Simulation summary

At the PBE+rVV10L level, NbTaBiGe2Sb [Imm2] (remark: doubtful: it includes the strain energy of another functional's geometry) shows a formation energy per atom of -0.17 eV atom⁻¹.

At the DFT-PBEsol level, AlGaInN3(010) [Cm] (9.7-Å-thick slab) shows a conduction band minimum below the vacuum level of 4.32 eV.